DFT results

MoFe3B4 (Pm) / DFT-PBEsol / DOS within ~0.2 eV of EF: 0.668 states/eV per atom / spin polarization P close to the Fermi level: -52.70 % / maximum atom-resolved spin moment: 1.658 μB